Calculated properties

Compound & Case & Functional & Result \\
\hline
product complex (PC) for the abstraction RuH$_2$(PF$_3$)$_4$(g) + OH(g) → RuH(PF$_3$)$_4$(g) + H$_2$O(g) & calculated as a doublet & ωB97X-D3(BJ) & S − S(separated reactants) at 298 K and 1 bar -105.9 J/(mol K); net charge of the first reactant fragment from Hirshfeld population analysis 0.11 e; N$_α$ − N$_β$ on the first reactant fragment 1.00 \\
reaction H2* → 2 H* on Al-terminated RuAl(100) precovered with 7.4 CH3 per nm² & lateral cell area: 1.07 nm² & harmonic transition-state theory on RPBE//rev-vdW-DF2 & log10 of the backward rate constant in site⁻¹ s⁻¹ at 300 °C and unit coverages -1.4; log10(s$_r$) at 300 °C, with s$_r$ the reactive sticking coefficient without blocking by the layer -13.2 \\